Computed values

Mg3Hg3Se5Te [P3m1] / DFT-PBEsol / lowest optical phonon at the zone centre (negative if imaginary) 15.45 cm⁻¹
Rb2SeCl6 [Fm-3m] / DFT-r2SCAN / lowest optical phonon at the zone centre (negative if imaginary) 41.53 cm⁻¹ / mean electronic relative permittivity 3.336 / long-wavelength refractive index (mean over directions) 1.827 / birefringence (extraordinary less ordinary index) 0.000
Sn2OFBr [Cmme], +1.8% shear deformation between [010] and [001] / DFT-PBEsol / lowest optical phonon at the zone centre (negative if imaginary) 41.41 cm⁻¹ / mean electronic relative permittivity 6.456 / long-wavelength refractive index (mean over directions) 2.541
La5Ag [P4/mmm], +1% biaxial strain in the (110) plane / DFT-PBEsol / lowest optical phonon at the zone centre (negative if imaginary) 39.83 cm⁻¹